Calculated properties

Fe9Al7In5 (space group P1, no. 1) was studied in HSE06 (remark: doubtful: it includes the strain energy of another functional's geometry), where its mixing energy relative to Fe3Al4 and Fe3In4 in the C2/m structure equals 60.06 meV per atom. Within HSE06, Fe9Al2In10 (space group C2, no. 5) (remark: doubtful: it includes the strain energy of another functional's geometry) is found to have a mixing energy relative to Fe3Al4 and Fe3In4 in the C2/m structure of 20.06 meV per atom.